When the ZnO/Zn₀.₈₁₂₅Mg₀.₁₈₇₅O interface grown on Mg₀.₃₁₂₅Zn₀.₆₈₇₅O(0001) is calculated with HSE06 + SOC (remark: this method failed a lab check: barrier for holes), the valence-band offset (ZnO minus Zn0.8125Mg0.1875O) is 0.140 eV.
We ran HSE06 + SOC on the AlAs/Si₀.₁₂₅Ge₀.₇₈₁₂₅Sn₀.₀₉₃₇₅ interface grown on Ge(110) and found that its valence-band offset (AlAs minus Si₀.₁₂₅Ge₀.₇₈₁₂₅Sn₀.₀₉₃₇₅) is -1.34 eV, its calculated band gap of AlAs is 1.97 eV and its calculated band gap of Si₀.₁₂₅Ge₀.₇₈₁₂₅Sn₀.₀₉₃₇₅ is 0.587 eV.
We ran a dielectric-dependent hybrid + SOC on the β-Ga0.75Al1.25O3/β-Ga1.5Al0.5O3 interface grown on β-Ga1.5Al0.5O3(2̄01) (remark: this method failed a lab check: barrier for holes) and found that its valence-band offset (β-Ga0.75Al1.25O3 minus β-Ga1.5Al0.5O3) is -0.243 eV.
We ran HSE06 + SOC on the ZnO/Mg₀.₀₆₂₅Cd₀.₂₅Zn₀.₆₈₇₅O interface grown on ZnO(0001) (remark: this method failed a lab check: barrier for holes) and found that its valence-band offset (ZnO minus Mg₀.₀₆₂₅Cd₀.₂₅Zn₀.₆₈₇₅O) is -0.0428 eV.
We ran a dielectric-dependent hybrid + SOC on the BiLu0.25Al0.75O3/KSb0.75Nb0.25O3 interface grown on KSb0.75Nb0.25O3(001) and found that its valence-band offset (BiLu0.25Al0.75O3 minus KSb0.75Nb0.25O3) is 0.881 eV, its calculated band gap of BiLu0.25Al0.75O3 is 3.07 eV and its calculated band gap of KSb0.75Nb0.25O3 is 3.20 eV.
When the Na₀.₅K₀.₅TaO₃/KTaO₃ interface grown on LaScO₃(001) is calculated with a dielectric-dependent hybrid + SOC, the valence-band offset (Na0.5K0.5TaO3 minus KTaO3) is 0.0184 eV, the calculated band gap of Na0.5K0.5TaO3 is 3.73 eV and the calculated band gap of KTaO₃ is 3.65 eV.
We ran a dielectric-dependent hybrid + SOC on the β-Ga₂O₃/β-Al₀.₇₅In₀.₅Ga₀.₇₅O₃ interface grown on β-Ga₂O₃(2̄01) (remark: this method failed a lab check: barrier for holes) and found that its valence-band offset (β-Ga₂O₃ minus β-Al₀.₇₅In₀.₅Ga₀.₇₅O₃) is -0.261 eV.
We ran HSE06 + SOC on the Cd₀.₆₂₅Zn₀.₃₇₅S/Ge interface grown on GaAs(110) and found that its valence-band offset (Cd0.625Zn0.375S minus Ge) is -2.01 eV, its calculated band gap of Cd0.625Zn0.375S is 2.44 eV and its calculated band gap of Ge is 0.711 eV.
We ran HSE06 + SOC on the Ga₀.₇₅In₀.₂₅N/AlN interface grown on GaN(0001) (remark: this method failed a lab check: barrier for holes) and found that its valence-band offset (Ga0.75In0.25N minus AlN) is 0.764 eV.
When Al0.25Ga0.75N/Al0.375Ga0.625N on ZnO(10−10) is calculated with HSE06 + SOC (remark: this method failed a lab check: barrier for holes), the valence-band offset (Al₀.₂₅Ga₀.₇₅N minus Al₀.₃₇₅Ga₀.₆₂₅N) is 0.0714 eV.
We ran HSE06 + SOC on In0.1875Al0.8125N/GaN on In0.1875Al0.8125N(0001) (remark: this method failed a lab check: barrier for holes) and found that its valence-band offset (In₀.₁₈₇₅Al₀.₈₁₂₅N minus GaN) is -0.134 eV.
When the Ga0.8125Al0.1875N/Ga0.875Al0.125N interface grown on Ga0.8125Al0.1875N(101̄0) is calculated with HSE06 + SOC (remark: this method failed a lab check: barrier for holes), the valence-band offset (Ga0.8125Al0.1875N minus Ga0.875Al0.125N) is -0.0265 eV.